Relaxed structures from a DFT study of interstitial H in amorphous In-Sn oxide (In:Sn = 1:1)

They can include metastable forms and reference structures, such as a clean host or a free molecule. Learned potentials proposed many of the starting structures, and made any amorphous part.

A periodic cell (HIn28O98Sn28, charge -1), relaxed in HSE06:
155
Lattice="12.6152 0 0 0 12.6152 0 0 0 12.6152" pbc="T T T"
O 6.72 6.285 0.327
O 2.05 10.004 0.411
In 8.458 1.631 0.548
Sn 0.539 2.628 0.509
O 7.37 12.368 0.458
O 3.551 5.915 0.626
In 8.095 7.879 0.649
Sn 10.56 10.313 0.557
In 1.141 11.89 0.649
O 11.171 2.038 0.656
O 2.323 3.538 0.93
O 4.538 11.008 0.865
In 4.35 3.07 1.044
In 7.213 4.407 1.138
O 1.025 7.215 1.088
O 4.126 8.423 1.07
O 12.158 9.218 1.139
O 11.658 11.868 1.117
In 5.411 0.169 1.169
O 12.547 4.51 1.315
Sn 1.749 5.397 1.433
In 10.613 5.524 1.545
Sn 5.162 6.764 1.6
O 6.733 2.312 1.686
O 0.761 1.311 2.012
O 9.205 10.175 2.079
O 9.093 4.246 2.159
O 9.436 7.311 2.212
O 6.666 7.995 2.228
Sn 3.373 10.02 2.157
O 9.357 0.862 2.298
O 5.445 4.742 2.277
Sn 11.396 0.887 2.368
O 2.229 11.65 2.444
O 4.162 1.461 2.493
Sn 0.162 8.242 2.791
O 11.849 6.483 3.041
In 8.288 11.837 3.029
O 2.01 8.807 3.15
O 6.347 12.435 3.25
In 2.331 0.795 3.446
O 2.158 5.475 3.388
O 4.594 6.961 3.529
Sn 9.557 8.707 3.613
In 5.878 1.926 3.687
O 11.466 9.505 3.713
O 11.224 2.427 3.781
O 4.633 10.097 3.767
In 9.221 3.108 3.881
O 12.24 12.548 3.908
In 6.086 8.393 4.119
O 1.595 2.506 4.363
O 7.129 3.484 4.43
In 5.51 5.054 4.429
In 2.775 7.294 4.419
O 4.252 3.349 4.59
O 9.6 11.33 4.609
O 7.982 9.206 4.681
O 10.017 4.784 4.899
O 6.907 6.427 4.924
Sn 2.43 4.21 5.004
Sn 11.632 6.015 5.014
O 0.54 7.482 5.047
O 8.625 1.361 5.069
O 10.141 7.499 5.136
Sn 11.619 11.126 5.09
In 5.174 11.624 5.175
O 3.239 0.12 5.285
Sn 12.449 2.476 5.333
O 0.346 4.502 5.403
O 5.699 1.16 5.686
O 3.626 5.754 5.663
O 0.986 10.833 5.717
In 8.607 6.03 5.938
O 2.837 8.607 5.959
O 5.705 8.899 6.053
O 7.05 11.377 6.11
In 7.36 2.534 6.346
Sn 8.884 12.322 6.283
O 0.749 1.002 6.453
Sn 0.966 8.926 6.516
O 11.585 9.541 6.498
O 10.93 12.434 6.514
In 4.081 2.061 6.646
Sn 7.46 9.482 6.815
Sn 2.194 12 6.9
O 11.355 2.7 7.036
O 2.724 3.635 6.979
O 10.965 6.134 6.991
O 5.631 3.521 7.162
O 4.242 11.039 7.242
O 8.248 4.383 7.263
O 8.591 7.799 7.329
O 9.084 10.57 7.449
Sn 10.608 8.092 7.456
In 4.204 8.836 7.505
O 8.234 1.113 7.639
In 3.897 5.33 7.707
Sn 11.98 0.883 7.924
O 5.952 6.405 8.035
O 0.174 7.864 8.042
O 2.058 9.918 8
O 3.222 0.707 8.09
In 11.075 4.465 8.265
O 3.019 7.096 8.364
O 6.223 9.169 8.524
Sn 6.68 4.569 8.553
O 0.746 12.035 8.604
O 0.443 5.099 8.797
O 10.535 0.285 9.136
In 4.726 11.838 9.148
O 0.435 2.066 9.209
O 10.606 8.957 9.282
In 9.886 10.943 9.425
O 5.791 0.957 9.496
O 4.775 4.529 9.479
O 10.116 5.948 9.543
Sn 1.264 6.939 9.468
Sn 7.835 1.123 9.555
Sn 6.748 7.529 9.587
O 7.278 3.047 9.746
O 7.899 11.706 9.693
O 10.233 3.311 9.84
Sn 1.368 10.402 9.779
Sn 1.338 3.795 9.983
In 1.967 0.841 10.083
O 7.437 5.609 10.101
O 2.934 2.675 10.233
O 2.885 11.575 10.282
O 8.325 8.142 10.548
O 2.009 8.571 10.539
In 5.068 2.606 10.617
O 2.237 5.546 10.634
Sn 9.058 4.625 10.809
Sn 10.288 7.526 10.781
O 5.141 7.609 10.826
O 5.59 10.899 10.786
In 11.016 1.658 10.947
O 12.369 7.343 10.981
H 12.029 0.302 11.223
O 8.939 1.162 11.199
In 4.298 5.722 11.23
O 0.02 10.322 11.213
O 0.046 3.444 11.401
O 9.567 11.011 11.589
Sn 7.507 11.081 11.553
O 1.457 0.958 12.129
O 5.283 4.087 12.097
In 4.921 9.433 12.075
O 9.844 5.926 12.185
Sn 0.797 8.637 12.233
O 4.701 1.451 12.328
O 8.348 3.537 12.278
O 10.022 8.531 12.473
O 6.997 9.483 12.538

A periodic cell (HIn28O98Sn28, charge -1), relaxed in r2SCAN:
155
Lattice="12.6152 0 0 0 12.6152 0 0 0 12.6152" pbc="T T T"
O 6.79 6.336 0.266
H 10.727 2.103 0.371
O 2.119 10.03 0.373
In 8.337 1.522 0.515
Sn 10.589 10.388 0.515
Sn 0.622 2.687 0.586
O 3.639 5.911 0.621
In 8.137 7.985 0.556
In 1.127 11.877 0.656
O 2.414 3.553 0.9
O 4.601 11.007 0.899
O 7.437 12.159 0.896
In 7.273 4.417 1.029
O 4.145 8.424 1.033
In 4.449 3.092 1.11
O 1.066 7.259 1.117
O 11.615 12.014 1.064
In 5.399 0.195 1.242
O 11.245 2.397 1.154
O 12.23 9.344 1.185
O 0.04 4.567 1.369
Sn 1.846 5.445 1.435
In 10.653 5.538 1.563
Sn 5.255 6.812 1.572
O 6.668 2.292 1.669
O 0.813 1.269 2
O 9.25 10.145 2.046
O 9.101 4.273 2.131
O 9.444 7.306 2.145
O 5.563 4.799 2.235
O 6.721 8.114 2.172
Sn 3.414 10.009 2.158
O 9.388 0.937 2.323
O 2.25 11.631 2.427
Sn 11.438 0.834 2.54
O 4.15 1.452 2.527
Sn 0.197 8.276 2.817
In 8.242 11.824 2.923
O 11.867 6.513 3.042
O 2.059 8.819 3.174
O 2.223 5.479 3.398
O 6.31 12.462 3.412
In 2.338 0.748 3.491
O 4.663 6.985 3.509
Sn 9.552 8.687 3.571
O 11.469 9.496 3.736
In 5.852 1.943 3.777
In 9.256 3.062 3.804
O 4.656 10.074 3.787
O 11.269 2.357 3.909
O 12.398 12.447 3.941
In 6.132 8.442 4.103
O 1.632 2.51 4.352
O 7.19 3.506 4.417
In 5.603 5.097 4.397
In 2.838 7.29 4.422
O 4.345 3.422 4.451
O 9.646 11.401 4.527
O 8.011 9.282 4.673
O 10.081 4.744 4.87
O 6.998 6.482 4.876
O 8.627 1.362 5.044
Sn 2.547 4.173 5.001
Sn 11.675 6.013 5.005
O 0.577 7.481 5.041
O 10.138 7.497 5.122
Sn 11.627 11.072 5.116
In 5.192 11.633 5.192
O 3.264 0.071 5.289
Sn 12.534 2.531 5.412
O 0.434 4.533 5.46
O 3.685 5.755 5.678
O 1.01 10.773 5.693
O 5.725 1.206 5.815
In 8.664 6.01 5.919
O 2.884 8.582 5.986
O 5.742 8.847 6.079
O 7.04 11.383 6.205
Sn 8.88 12.302 6.214
In 7.448 2.584 6.337
O 0.77 0.989 6.49
Sn 1.003 8.88 6.541
O 11.624 9.518 6.528
O 10.923 12.395 6.548
Sn 7.476 9.469 6.851
Sn 2.184 11.95 6.865
In 4.23 2.009 6.996
O 2.811 3.569 6.989
O 10.983 6.14 6.97
O 11.37 2.681 7.066
O 5.679 3.639 7.104
O 4.235 11.008 7.22
O 8.331 4.393 7.296
O 8.584 7.761 7.382
O 9.169 10.502 7.381
Sn 10.6 8.095 7.47
In 4.245 8.789 7.542
O 8.382 1.135 7.616
In 3.943 5.312 7.711
Sn 11.955 0.845 7.926
O 2.069 9.912 8.018
O 3.084 0.637 8.146
O 5.983 6.417 8.08
O 0.192 7.837 8.078
In 11.063 4.467 8.221
O 3.052 7.071 8.4
Sn 6.721 4.568 8.575
O 6.237 9.191 8.586
O 0.684 11.996 8.614
O 0.463 5.07 8.813
O 5.53 1.04 9.069
In 4.62 11.767 9.141
O 10.661 0.228 9.337
O 10.65 8.963 9.305
Sn 7.553 0.996 9.378
O 0.277 2.021 9.359
In 9.842 10.904 9.425
O 4.784 4.484 9.498
O 10.181 5.964 9.53
Sn 1.298 6.92 9.498
O 7.852 11.594 9.541
Sn 6.799 7.532 9.629
O 7.188 2.954 9.696
O 10.158 3.292 9.728
Sn 1.291 10.383 9.779
In 1.942 0.808 10.071
Sn 1.327 3.804 10.062
O 7.47 5.564 10.149
O 2.908 2.639 10.259
O 2.814 11.538 10.354
O 2.014 8.591 10.544
O 8.39 8.061 10.628
In 5.106 2.545 10.659
O 2.257 5.539 10.706
Sn 9.145 4.635 10.809
Sn 10.373 7.518 10.792
O 5.154 7.626 10.826
In 11.115 1.711 10.855
O 5.519 11.102 10.853
O 12.425 7.319 11.025
In 4.363 5.703 11.231
O 7.483 0.8 11.346
O 12.583 10.349 11.272
O 0.004 3.503 11.489
O 9.541 11.187 11.599
Sn 7.46 11.324 11.581
O 0.991 0.911 11.984
In 4.934 9.485 12.042
O 5.395 4.061 12.111
O 8.466 3.428 12.228
O 9.924 5.917 12.189
O 4.584 1.42 12.348
Sn 0.825 8.661 12.265
O 10.125 8.593 12.443
O 7.026 9.558 12.361

A periodic cell (HIn28O98Sn28, charge -1), relaxed in HSE06:
155
Lattice="12.6152 0 0 0 12.6152 0 0 0 12.6152" pbc="T T T"
O 6.807 6.328 0.287
H 10.78 2.112 0.4
O 2.095 10.036 0.405
In 8.358 1.551 0.487
In 8.136 7.981 0.549
Sn 10.591 10.397 0.518
Sn 0.654 2.677 0.6
O 3.627 5.941 0.622
In 1.148 11.893 0.686
O 2.43 3.561 0.945
O 4.605 11.013 0.905
O 7.444 12.188 0.883
O 4.169 8.441 1.035
In 4.466 3.097 1.102
In 7.303 4.428 1.062
O 1.074 7.265 1.113
O 11.64 12.004 1.061
In 5.412 0.195 1.237
O 11.295 2.39 1.183
O 12.208 9.318 1.179
O 0.059 4.574 1.374
Sn 1.85 5.454 1.448
In 10.679 5.539 1.558
Sn 5.255 6.811 1.566
O 6.697 2.32 1.656
O 0.829 1.274 2.038
O 9.139 4.271 2.14
O 9.454 7.312 2.118
O 9.272 10.164 2.057
O 5.572 4.812 2.217
O 6.719 8.103 2.164
Sn 3.419 10.011 2.159
O 9.411 0.94 2.301
O 2.286 11.646 2.432
Sn 11.454 0.826 2.543
O 4.176 1.455 2.52
Sn 0.197 8.282 2.81
In 8.262 11.849 2.905
O 11.88 6.52 3.035
O 2.058 8.814 3.17
O 2.225 5.491 3.406
O 6.334 12.478 3.399
In 2.375 0.758 3.493
O 4.659 6.991 3.501
Sn 9.558 8.664 3.558
O 11.458 9.473 3.746
In 5.861 1.95 3.764
In 9.278 3.061 3.819
O 4.669 10.075 3.777
O 11.276 2.316 3.947
O 12.353 12.382 3.917
In 6.14 8.437 4.09
O 1.661 2.491 4.399
O 4.349 3.455 4.403
O 7.192 3.494 4.401
In 5.605 5.103 4.369
In 2.839 7.297 4.428
O 9.614 11.405 4.542
O 8.028 9.238 4.668
O 10.096 4.726 4.884
O 6.997 6.463 4.864
Sn 2.563 4.177 4.993
Sn 11.676 6.011 4.992
O 0.571 7.478 5.048
O 8.626 1.375 5.062
O 10.13 7.44 5.071
Sn 11.582 11.058 5.129
In 5.19 11.639 5.176
O 3.238 12.603 5.279
Sn 12.548 2.537 5.425
O 0.439 4.53 5.432
O 3.679 5.76 5.68
O 0.953 10.765 5.72
O 5.671 1.207 5.789
In 8.667 6.004 5.899
O 2.855 8.575 6.002
O 5.758 8.826 6.064
O 7.031 11.362 6.163
Sn 8.857 12.308 6.217
In 7.423 2.586 6.324
O 0.742 0.972 6.49
Sn 0.973 8.875 6.54
O 11.581 9.471 6.52
O 10.902 12.393 6.557
Sn 7.488 9.457 6.827
Sn 2.154 11.93 6.866
In 4.222 1.996 7.035
O 2.835 3.575 6.967
O 11.006 6.135 6.962
O 11.404 2.701 7.081
O 5.67 3.592 7.125
O 8.281 4.395 7.262
O 8.619 7.767 7.344
O 4.229 10.974 7.264
O 9.129 10.537 7.386
Sn 10.618 8.054 7.516
In 4.263 8.786 7.51
O 8.299 1.116 7.611
In 3.937 5.322 7.708
Sn 11.944 0.854 7.934
O 2.006 9.943 8.005
O 3.053 0.619 8.122
O 5.988 6.394 8.087
O 0.192 7.836 8.092
In 11.104 4.487 8.237
O 3.06 7.083 8.403
Sn 6.71 4.548 8.571
O 6.269 9.143 8.557
O 0.659 12.017 8.649
O 0.482 5.073 8.831
O 5.474 1.011 9.093
In 4.58 11.747 9.169
O 10.623 0.242 9.304
O 10.617 8.978 9.309
Sn 7.486 0.977 9.37
O 0.244 2.028 9.383
In 9.821 10.925 9.408
O 4.768 4.503 9.487
O 10.211 6.012 9.525
Sn 1.31 6.932 9.507
Sn 6.8 7.508 9.625
O 7.839 11.594 9.553
O 7.118 2.923 9.682
O 10.146 3.351 9.717
Sn 1.282 10.392 9.781
In 1.896 0.814 10.069
Sn 1.318 3.804 10.083
O 7.496 5.543 10.113
O 2.892 2.632 10.215
O 2.788 11.555 10.35
O 2.005 8.605 10.542
O 8.38 8.004 10.647
In 5.076 2.567 10.654
O 2.26 5.545 10.692
Sn 9.165 4.681 10.815
Sn 10.382 7.543 10.804
O 5.184 7.615 10.844
O 5.533 11.077 10.849
In 10.978 1.702 10.866
O 12.431 7.345 11.023
In 4.344 5.716 11.228
O 7.517 0.799 11.33
O 12.589 10.335 11.265
O 0.049 3.515 11.526
O 9.549 11.182 11.594
Sn 7.477 11.34 11.584
O 1.098 0.925 12.039
O 5.344 4.08 12.093
In 4.991 9.486 12.069
O 8.45 3.476 12.215
O 9.972 5.926 12.185
Sn 0.826 8.672 12.269
O 4.631 1.438 12.353
O 10.106 8.62 12.432
O 7.064 9.582 12.374

A periodic cell (HIn28O98Sn28, charge -1), relaxed in r2SCAN:
155
Lattice="12.6152 0 0 0 12.6152 0 0 0 12.6152" pbc="T T T"
O 9.989 8.677 0.008
O 6.604 6.367 0.233
O 7.022 9.508 0.187
O 11.352 1.913 0.255
Sn 0.744 2.504 0.25
O 7.384 12.435 0.328
In 8.417 1.702 0.41
O 2.224 9.919 0.442
In 1.165 11.767 0.586
O 3.581 5.859 0.696
In 8.095 7.835 0.748
Sn 10.589 10.397 0.714
In 7.191 4.449 0.891
O 12.504 4.557 0.95
In 5.445 0.219 0.999
In 4.405 3.135 1.049
O 4.522 11.054 0.972
O 2.352 3.473 1.112
O 1.096 7.241 1.186
O 4.219 8.403 1.226
O 12.226 9.264 1.24
O 11.732 11.894 1.273
Sn 1.72 5.37 1.401
O 6.688 2.319 1.526
In 10.564 5.612 1.542
Sn 5.163 6.692 1.713
O 0.816 1.285 1.867
O 9.053 4.261 2.015
O 9.394 1.014 2.187
Sn 11.444 1.029 2.235
O 9.232 10.297 2.225
O 5.528 4.699 2.296
O 9.511 7.385 2.264
Sn 3.393 9.994 2.265
O 4.222 1.42 2.395
O 6.76 7.753 2.385
O 2.122 11.57 2.486
Sn 0.192 8.211 2.89
O 11.91 6.384 3.009
In 8.389 12.027 3.175
In 2.446 0.767 3.33
O 2.051 8.785 3.269
O 6.393 12.449 3.26
O 2.094 5.427 3.373
O 11.269 2.628 3.51
In 5.876 1.886 3.658
O 4.569 6.867 3.653
Sn 9.598 8.764 3.705
In 9.192 3.103 3.757
O 11.514 9.544 3.781
O 4.682 10.02 3.837
O 12.051 0.232 4.116
In 6.109 8.302 4.206
O 1.559 2.342 4.296
O 7.123 3.425 4.39
O 4.178 3.267 4.514
In 5.461 4.968 4.548
In 2.737 7.216 4.522
O 9.659 11.303 4.721
O 8.001 9.183 4.769
Sn 2.303 4.1 4.934
O 9.935 4.716 4.86
O 8.675 1.293 5.013
Sn 11.606 5.889 4.981
O 0.525 7.418 5.041
O 6.826 6.375 5.072
O 10.147 7.393 5.084
O 3.337 0.073 5.192
Sn 12.387 2.107 5.153
Sn 11.657 11.118 5.199
In 5.236 11.556 5.197
O 0.263 4.334 5.363
O 1.01 10.723 5.555
O 5.773 1.194 5.725
O 3.459 5.622 5.755
In 8.634 6.056 5.934
O 5.782 8.887 6.115
O 2.821 8.472 6.164
O 7.083 11.402 6.171
In 7.351 2.579 6.351
Sn 8.929 12.346 6.366
O 0.847 0.779 6.535
In 4.056 1.987 6.579
Sn 0.901 8.865 6.556
O 11.537 9.397 6.588
O 10.991 12.323 6.731
Sn 2.315 11.863 6.807
O 11.398 2.47 6.867
O 2.513 3.38 6.875
Sn 7.551 9.5 6.854
O 11.011 5.967 6.977
O 5.429 3.718 7.079
O 8.054 4.439 7.184
O 4.195 10.872 7.159
O 8.664 7.814 7.417
In 4.395 8.364 7.546
O 9.098 10.634 7.541
O 8.288 1.178 7.661
In 3.5 4.986 7.791
Sn 10.701 7.879 7.784
O 3.269 0.613 8.004
Sn 12.116 0.865 8.043
O 1.696 10.143 7.966
In 11.421 4.23 8.109
O 5.926 6.709 8.116
O 0.197 7.718 8.108
Sn 6.558 4.748 8.499
O 3.011 6.907 8.504
O 6.207 9.379 8.579
O 0.652 5.021 8.92
In 4.995 11.434 9.059
O 0.82 12.325 9.107
O 9.846 3.507 9.293
O 10.737 0.348 9.391
O 12.517 2.424 9.378
O 10.826 9.173 9.417
O 5.655 0.782 9.456
Sn 7.642 1.131 9.527
O 4.719 4.691 9.503
O 10.278 6.446 9.457
In 9.93 11.057 9.478
O 6.928 3.032 9.576
Sn 1.272 6.909 9.609
Sn 6.812 7.706 9.666
O 7.921 11.724 9.736
Sn 1.382 10.506 9.882
In 2.448 0.767 10.043
O 2.905 2.771 9.959
O 7.567 5.759 9.979
O 3.134 11.389 10.238
Sn 1.199 3.801 10.445
In 5.021 2.665 10.524
O 1.978 8.628 10.528
O 8.343 8.58 10.529
In 10.807 2.062 10.723
Sn 9.298 4.869 10.678
O 5.141 7.744 10.843
Sn 10.321 7.821 10.9
O 5.708 10.846 10.922
O 2.17 5.635 10.97
O 8.895 1.287 11.06
O 12.368 7.395 11.148
O 11.306 4.218 11.195
In 4.33 5.84 11.285
O 0.148 10.466 11.465
Sn 7.624 10.944 11.597
O 9.67 11.146 11.696
O 1.436 0.764 11.915
O 8.443 3.655 12.058
O 5.328 4.116 12.062
H 11.662 4.457 12.079
O 4.515 1.499 12.21
O 9.636 6.224 12.201
In 4.927 9.462 12.215
Sn 0.864 8.641 12.331

A periodic cell (HIn28O98Sn28, charge -1), relaxed in HSE06:
155
Lattice="12.6152 0 0 0 12.6152 0 0 0 12.6152" pbc="T T T"
O 11.388 1.906 0.247
O 7.047 9.53 0.18
O 7.323 12.476 0.249
Sn 0.759 2.509 0.259
O 6.643 6.359 0.274
In 8.393 1.696 0.394
O 2.192 9.917 0.466
In 1.167 11.766 0.579
O 3.575 5.88 0.694
Sn 10.577 10.4 0.721
In 8.096 7.852 0.755
In 7.217 4.454 0.923
O 4.53 11.035 0.948
In 5.426 0.206 1.022
O 12.514 4.577 0.961
In 4.415 3.146 1.053
O 2.362 3.492 1.108
O 1.092 7.247 1.182
O 4.22 8.409 1.214
O 12.202 9.251 1.237
O 11.744 11.888 1.261
Sn 1.724 5.383 1.409
O 6.721 2.357 1.54
In 10.578 5.639 1.542
Sn 5.163 6.701 1.703
O 0.81 1.315 1.89
O 9.411 0.975 2.133
O 9.072 4.308 2.054
Sn 11.447 1.023 2.222
O 9.25 10.313 2.243
O 5.523 4.716 2.288
O 9.509 7.407 2.256
Sn 3.396 9.999 2.25
O 4.237 1.438 2.41
O 6.735 7.792 2.368
O 2.164 11.603 2.455
Sn 0.198 8.226 2.885
O 11.905 6.415 3.02
In 8.417 12.048 3.198
O 6.426 12.469 3.213
In 2.454 0.784 3.326
O 2.055 8.79 3.263
O 2.1 5.436 3.375
O 11.244 2.592 3.528
In 5.899 1.881 3.647
O 4.565 6.883 3.642
Sn 9.608 8.759 3.708
In 9.2 3.142 3.781
O 11.515 9.538 3.794
O 4.685 10.043 3.821
O 12.041 0.222 4.114
In 6.114 8.308 4.195
O 1.569 2.333 4.332
O 7.124 3.417 4.389
O 4.176 3.294 4.516
In 5.456 4.978 4.508
In 2.74 7.228 4.527
O 9.658 11.301 4.736
O 8.014 9.155 4.772
Sn 2.302 4.112 4.935
O 9.95 4.718 4.905
O 8.665 1.283 5.01
Sn 11.615 5.904 4.987
O 6.829 6.361 5.043
O 0.536 7.432 5.047
Sn 12.389 2.089 5.147
O 10.143 7.372 5.065
O 3.323 0.06 5.182
Sn 11.65 11.119 5.208
In 5.22 11.55 5.21
O 0.267 4.346 5.329
O 0.995 10.715 5.559
O 5.748 1.187 5.696
O 3.463 5.63 5.751
In 8.623 6.059 5.932
O 5.784 8.871 6.102
O 7.084 11.379 6.129
O 2.822 8.461 6.189
In 7.325 2.569 6.342
Sn 8.912 12.34 6.367
O 0.823 0.746 6.538
In 4.046 1.986 6.57
Sn 0.902 8.87 6.562
O 11.537 9.381 6.593
O 10.971 12.328 6.727
Sn 7.551 9.487 6.844
Sn 2.311 11.865 6.791
O 11.441 2.481 6.869
O 2.53 3.399 6.867
O 11.054 5.986 6.985
O 5.434 3.656 7.116
O 8.024 4.431 7.167
O 4.204 10.914 7.159
O 8.687 7.814 7.389
In 4.428 8.296 7.531
O 9.064 10.647 7.549
O 8.237 1.162 7.653
In 3.533 4.981 7.779
Sn 10.709 7.876 7.799
O 3.226 0.631 7.988
Sn 12.101 0.861 8.043
O 1.681 10.178 7.955
In 11.422 4.242 8.106
O 5.93 6.658 8.122
O 0.211 7.745 8.129
Sn 6.564 4.707 8.517
O 3.018 6.883 8.505
O 6.219 9.307 8.55
O 0.622 5.021 8.954
In 4.947 11.453 9.069
O 0.768 12.315 9.136
O 9.868 3.533 9.298
O 10.711 0.354 9.374
O 12.526 2.396 9.396
O 10.79 9.176 9.418
O 5.653 0.766 9.488
Sn 7.632 1.124 9.529
O 4.718 4.668 9.5
O 10.285 6.457 9.461
In 9.922 11.064 9.478
O 6.914 3.009 9.604
Sn 1.277 6.909 9.609
Sn 6.814 7.666 9.665
O 7.929 11.732 9.746
Sn 1.386 10.503 9.875
In 2.37 0.782 10.017
O 2.892 2.759 9.992
O 7.588 5.73 9.966
O 3.107 11.427 10.224
In 5.006 2.651 10.546
Sn 1.191 3.805 10.46
O 8.334 8.521 10.536
O 1.972 8.631 10.524
In 10.813 2.061 10.722
Sn 9.314 4.868 10.697
O 5.17 7.695 10.863
Sn 10.315 7.822 10.901
O 5.715 10.766 10.866
O 8.893 1.319 11.046
O 2.17 5.634 10.954
O 12.369 7.42 11.14
O 11.301 4.197 11.216
In 4.309 5.819 11.277
O 0.166 10.462 11.453
Sn 7.609 10.963 11.585
O 9.652 11.145 11.707
O 1.457 0.773 11.942
O 8.464 3.669 12.088
O 5.311 4.126 12.062
H 11.657 4.43 12.097
O 9.673 6.224 12.199
In 4.975 9.434 12.22
O 4.549 1.518 12.252
Sn 0.853 8.649 12.329
O 9.976 8.693 12.609
